DFT results

When the F(O)-H(i) complex in zircon (O4SiZr) (charge 0, C1 symmetry, local vibrational mode: the 2nd highest of 4, a bend or wag of H across its bond to Si) is calculated with DFT (r2SCAN), the isotope shift of the harmonic wavenumber (¹⁸O in place of ¹⁶O at a nearby O) is -1.5 cm-1.
We ran r2SCAN+rVV10 on the band of the bend of OH bonded to Ga and In (mixed with the Mo-O stretch of O bonded to Ga and Mo; the 2nd highest in wavenumber of 3 such; one mode per cell) at the reacting site after the step O-H* + MoO2Cl2 → O-MoO2Cl* + HCl on OH-terminated amorphous InGaZnO4 (6.9 OH nm⁻²) (cell area 1.2 nm²) (remark: such values missed their lab check in r2SCAN+rVV10; one small patch, and a learned potential made the glass; the product may have lower forms) and found that its harmonic wavenumber is 824 cm-1 and its harmonic wavenumber with D in place of H is 592 cm-1.
We ran rev-vdW-DF2//r2SCAN+rVV10 on the etch step *TiI + *I → TiI2(g) (the Ti is an adatom, and takes I from the terrace) on Ti(0001) with 3.4 I/nm² on the terrace (1.19 nm² surface cell) (remark: not checked against measurements; its electronic state is in doubt; r2SCAN+rVV10's magnetism here may be an artefact; the open-shell product is less sure; the product is barely a minimum) and found that its desorption energy of the gaseous product is 5.58 eV.
When the point defect Hf(i) in zinc-blende AsB (in the lowest-energy configuration along its migration path) is calculated with DFT (r2SCAN) (remark: not checked against measurements), the lowest principal value of the elastic dipole (positive if it expands the crystal) (charge +2, Fermi level at the valence band top) is 21.3 eV, the middle principal value of the elastic dipole (positive if it expands the crystal) (charge +2, Fermi level at the valence band top) is 26.1 eV and the highest principal value of the elastic dipole (positive if it expands the crystal) (charge +2, Fermi level at the valence band top) is 26.1 eV.